Simulation summary

r2SCAN+rVV10 predicts that K replacing La (KLa) in rhombohedral LaGaO3 (1 in 8) has a M_tot per cell of 2 μ_B and a largest on-site spin moment of 0.152 μ_B.
optB88-vdW predicts that a neutral As vacancy (site 2 of 5) in In6Ga2P3As5 (P1) (32-atom cell) (remark: doubtful) has a M_tot per cell of 0.001 μ_B and a largest on-site spin moment of 0.000 μ_B.
PBEsol gives As replacing Se (AsSe) in tetragonal CdHg3Se4 (I-42m) (1 in 16) (remark: doubtful) a M_tot per cell of 0.485 μ_B and a largest on-site spin moment of 0.096 μ_B.
AM05+U predicts that Bi replacing Ti (BiTi) in LN-type ZnTiO3 (1 in 8) has a M_tot per cell of 0.925 μ_B and a largest on-site spin moment of 0.168 μ_B.
r2SCAN+D3(BJ) predicts that Ru replacing W (RuW) in 2H-WS2 (P63/mmc) (1 in 8) has a M_tot per cell of 2.002 μ_B and a largest on-site spin moment of 0.842 μ_B.
r2SCAN+rVV10 predicts that a neutral native Cs interstitial (Cs(i)) in tetragonal Cs3MnI5 (I4/mcm) (36-atom cell) has a M_tot per cell of 19 μ_B and a largest on-site spin moment of 4.435 μ_B.
PBEsol gives Zn substituting for Cr in CrSbSe3 (Pnma) (1 in 8) a M_tot per cell of 20 μ_B and a largest on-site spin moment of 2.819 μ_B.
PBEsol predicts that In replacing Mo (InMo) in scheelite-type BaMoO4 (I41/a) (1 in 4) has a M_tot per cell of 3 μ_B and a largest on-site spin moment of 0.572 μ_B.
r2SCAN+rVV10 predicts that Bi replacing S (BiS) in trigonal Al4TeSe2S (P3m1) (1 in 4) has a M_tot per cell of 0.936 μ_B and a largest on-site spin moment of 0.288 μ_B.
r2SCAN+D4 predicts that neutral antisite Zn on the Se sublattice (ZnSe) (next to 4 Zn) in tetragonal Hg2Zn2Se3Te (P-4m2) (32-atom cell) (remark: doubtful: the moment doesn't fit the electron count, so bands are partly filled on this k-mesh) has a M_tot per cell of 0.889 μ_B and a largest on-site spin moment of 0.115 μ_B.
PBEsol gives a neutral Fr vacancy in FrCuCl3 (C2/c) (30-atom cell) a M_tot per cell of 5.007 μ_B and a largest on-site spin moment of 0.443 μ_B.
r2SCAN+D3(BJ) predicts that N substituting for O (next to 2 Al and 1 Ti) in Al4TiGeO10 (Amm2) (1 in 30) has a M_tot per cell of 1 μ_B and a largest on-site spin moment of 0.607 μ_B.
PBEsol predicts that a neutral vacant Cd site (VCd) in tetragonal MgCdZn2O4 (I-42m) (32-atom cell) has a M_tot per cell of 2 μ_B and a largest on-site spin moment of 0.366 μ_B.
r2SCAN predicts that Ge substituting for Fe in LiLa2FeO6 (R-3) (1 in 4) (remark: not the ground state) has a M_tot per cell of 10 μ_B and a largest on-site spin moment of 2.442 μ_B.
WC predicts that a neutral native Hf interstitial (Hf(i)) in vacancy-ordered double perovskite Rb2HfCl6 (Fm-3m) (36-atom cell) (remark: doubtful: the moment doesn't fit the electron count, so bands are partly filled on this k-mesh) has a M_tot per cell of 0.503 μ_B and a largest on-site spin moment of 0.257 μ_B.
vdW-DF-C09 predicts that H replacing O (HO) (site 1 of 3) in monoclinic Bi2SO6 (C2/c) (2.78% H) has a M_tot per cell of 1 μ_B and a largest on-site spin moment of 0.570 μ_B.
r2SCAN predicts that Bi replacing Si (BiSi) in sillimanite (Al2SiO5) (1 in 4) has a M_tot per cell of 1 μ_B and a largest on-site spin moment of 0.373 μ_B.
HSE06 gives Nb replacing Mo (Nb(Mo)) in trigonal CsVMo2O8 (P-3) (1 in 6) a M_tot per cell of 5 μ_B and a largest on-site spin moment of 1.548 μ_B.
PBEsol gives Zn replacing Ga (ZnGa) in rhombohedral GaAl3BAs5 (R3m) (1 in 4) (remark: doubtful: the moment doesn't fit the electron count, so bands are partly filled on this k-mesh) a M_tot per cell of 0.544 μ_B and a largest on-site spin moment of 0.038 μ_B.
LDA predicts that As replacing Se (AsSe) (site 2 of 3) in a sheet of PdSe6I2 (1 in 24) has a M_tot per cell of 1 μ_B and a largest on-site spin moment of 0.266 μ_B.
r2SCAN+rVV10 gives a neutral vacant As site (VAs) (site 3 of 3) in monoclinic InAl4P2As3 (Cm) (30-atom cell) (remark: doubtful: the run may have ended in a false, metastable or unconverged electronic or spin state) a M_tot per cell of 0.333 μ_B and a largest on-site spin moment of 0.040 μ_B.
r2SCAN+D4 gives Bi substituting for Se (site 3 of 4) in MgCd5Se4Te2 (P3m1) (1 in 12) (remark: doubtful: the moment doesn't fit the electron count, so bands are partly filled on this k-mesh) a M_tot per cell of 0.717 μ_B and a largest on-site spin moment of 0.241 μ_B.
PBEsol gives a neutral vacant H site (VH) in trigonal RbGaBiH (P3m1) (36-atom cell) (remark: doubtful) a M_tot per cell of 0.500 μ_B and a largest on-site spin moment of 0.095 μ_B.
r2SCAN+D3(BJ)-ATM predicts that Bi substituting for Mg in MgSc2MoO6 (R3) (1 in 4) has a M_tot per cell of 9 μ_B and a largest on-site spin moment of 1.780 μ_B.